Calculated properties

According to DFT-PBEsol, Y4RuCo (I422) (remark: without LO-TO splitting) has a top optical phonon of 183 cm⁻¹.

According to DFT-PBEsol, CSi2Sn5 (P3m1, No. 156) (remark: without LO-TO splitting) has a top optical phonon of 681 cm⁻¹.

At the MACE-MPA-0 (machine-learned potential) level, Se3Ta2 (P2_1/m, No. 11) (ε_biax = +1.2% in the (100) plane) (remark: without LO-TO splitting) shows a top optical phonon of 239 cm⁻¹.

At the DFT (LDA) level, CdSe2TeZn2 (Cmc2_1, No. 36) (remark: without LO-TO splitting) shows a top optical phonon of 228 cm⁻¹.

At the DFT-PBEsol level, CaCsI3 (Cmcm, No. 63) (keeping the CsPbI3 lattice) (remark: without LO-TO splitting) shows a top optical phonon of 173 cm⁻¹.

At the PET-OMAD-S (machine-learned potential) level, RbKAgRhH6 (P3m1) (remark: without LO-TO splitting) shows a top optical phonon of 1831 cm⁻¹.

According to PET-MAD-S 1.6 (machine-learned potential), CdF6Na2 (Fm-3m, No. 225) (remark: without LO-TO splitting) has a top optical phonon of 510 cm⁻¹.

At the PET-OMat-S (machine-learned potential) level, Al2As2In3Sb3 (R3m, No. 160) (at 1.5 gigapascals) (remark: without LO-TO splitting) shows a top optical phonon of 347 cm⁻¹.

At the DFT-r2SCAN level, BeOsSn (I4mm, No. 107) (remark: without LO-TO splitting) shows a top optical phonon of 444 cm⁻¹.

According to DFT-r2SCAN, HgSe4SiTl2 (I-42m, No. 121) (remark: without LO-TO splitting) has a top optical phonon of 395 cm⁻¹.

At the DFT-HSE06 level, NaAcSbH (P-6m2) (+2% uniaxial strain along [0001], other dimensions held) (remark: without LO-TO splitting) shows a top optical phonon of 806 cm⁻¹.

According to DFT-PBEsol, Ge5Se5SnTe (P3m1, No. 156) (at 1.5 gigapascals) (remark: without LO-TO splitting) has a top optical phonon of 193 cm⁻¹.